monoclinic ZrO₂ in P2₁/c, point defect Sb_Zr, charge +1, atom: O with 3 Zr at 2.10 to 2.18 Å and 1 Sb at 2.62 Å, 2.6 Å from the defect | r2SCAN ΔSCF (remark: such values missed their lab check) | O 1s BE shift referenced to the same crystallographic site in the pristine host -0.29 eV | O 1s core-level shift with respect to the site-averaged pristine bulk value -0.07 eV | initial-state term of ΔEB(O 1s) (defective minus perfect crystal, same site) -0.25 eV | final-state relaxation contribution to the O 1s BE shift from the perfect-lattice value at the same site -0.04 eV
gas-phase dissociation ZnMe(Me-amd) → ZnMe + Me-amd, Me-amd: N,N'-dimethylacetamidinato | r2SCAN-D4//ωB97X-D3(BJ) (remark: not checked against measurements) | bond dissociation energy D_0 3.46 eV
gas-phase reaction RuCp(dmpd) + H2 → RuCpH + Hdmpd, dmpd: 2,4-dimethylpentadienyl | ωB97M(2)//PBE0-D3(BJ) (remark: not checked against measurements) | reaction enthalpy at 298 K 310.4 kJ mol⁻¹
Si nitride Si-N scission by HF (Si(NH₂)₂F-NHSiH₃ cluster, aqueous phase), 4 further explicit waters, etchant at 1 mol/L, associative path | LC-ωPBE-D3(BJ)/SMD//B3LYP-D4 (remark: this method missed its lab check; the change with temperature is unreliable; probably overstates the barrier, as another protonated group would leave first; ωB97M-V's Si-N barriers are far below those from measured etch rates) | log10 of the pseudo-first-order Eyring rate constant per bond in s⁻¹ at 80 °C and 1 mol/L etchant 4.4